Task: estimate the r2SCAN on HSE06 geometries result for Mg incorporated on the Al sublattice adjacent to Ga incorporated on the Al sublattice in alpha-Al2O3 in R-3c (charge 0, spin 1/2, about C1 symmetry, nucleus: Ga with 5 O at 1.84 to 2.08 Å, part of the defect, 2.33 Å from the atom with the most spin).
Answer: e²qQ/h for ⁶⁹Ga 24.7 MHz and ∫(ρ↑ − ρ↓) dV over the atom's Voronoi cell -0.001 electrons

Q: What does DD-PBE0 on HSE06 geometries give for Zn incorporated on the Ga sublattice adjacent to Fe incorporated on the Ga sublattice in alpha-GaN (charge -1, spin 5/2, about Cs symmetry, nucleus: Ga with 4 N at 1.91 to 1.96 Å, 3.19 Å from the atom with the most spin, mean of 2 alike)?
A: The e²qQ/h for ⁶⁹Ga is -11.0 MHz and the ∫(ρ↑ − ρ↓) dV over the atom's Voronoi cell is 0.009 electrons.

Q: What does DD-PBE0 on HSE06 geometries give for Fe on Ga's site next to Li on Ga's site in β-Ga2O3 in C2/m (charge 0, spin 5/2, on the Ga site with 4 O at a mean 1.84 Å and the Ga site with 6 O at a mean 2.00 Å, about C1 symmetry, nucleus: Ga with 6 O at 1.92 to 2.09 Å, 5.61 Å from the atom with the most spin)?
A: The e²qQ/h for ⁶⁹Ga is 13.7 MHz and the ∫(ρ↑ − ρ↓) dV over the atom's Voronoi cell is -0.006 electrons.

Q: What does PBEsol on HSE06 geometries give for Ga incorporated on the In sublattice adjacent to C incorporated on the O sublattice in c-In2O3 (charge +3, spin 1/2, on the In site with 6 O at a mean 2.19 Å, about C1 symmetry, nucleus: Ga with 3 O at 1.85 to 1.86 Å and 1 C at 1.91 Å, part of the defect, 3.31 Å from the atom with the most spin) (remark: probably depends on the cell's size)?
A: The e²qQ/h for ⁶⁹Ga is 37.2 MHz and the ∫(ρ↑ − ρ↓) dV over the atom's Voronoi cell is 0.016 electrons.

Task: estimate the r2SCAN on HSE06 geometries result for Ga on Ge's site next to a vacancy of O in rutile GeO2 in P42/mnm (charge 0, spin 1/2, about Cs symmetry, nucleus: Ga with 5 O at 1.86 to 1.95 Å, part of the defect, 2.95 Å from the atom with the most spin) (remark: this charge is never the stable one).
Answer: e²qQ/h for ⁶⁹Ga 24.4 MHz and ∫(ρ↑ − ρ↓) dV over the atom's Voronoi cell 0.075 electrons

Q: What does PBEsol on HSE06 geometries give for Ga on Si's site next to vanadium (V, which isn't a vacancy) on Si's site in 4H-SiC in P63mc (4H polytype, charge -1, spin 1/2, on the hexagonal site of Si and the quasi-cubic site of Si, about Cs symmetry, nucleus: Ga with 4 C at 1.99 to 2.02 Å, part of the defect, 3.08 Å from the atom with the most spin)?
A: The e²qQ/h for ⁶⁹Ga is 13.5 MHz and the ∫(ρ↑ − ρ↓) dV over the atom's Voronoi cell is -0.002 electrons.

Task: estimate the DD-PBE0 on HSE06 geometries result for Ga incorporated on the Al sublattice adjacent to B incorporated on the Al sublattice in wurtzite AlN (charge +1, spin 1/2, about C1 symmetry, nucleus: Ga with 4 N at 1.93 to 2.04 Å, part of the defect, 3.74 Å from the atom with the most spin).
Answer: e²qQ/h for ⁶⁹Ga 16.4 MHz and ∫(ρ↑ − ρ↓) dV over the atom's Voronoi cell 0.000 electrons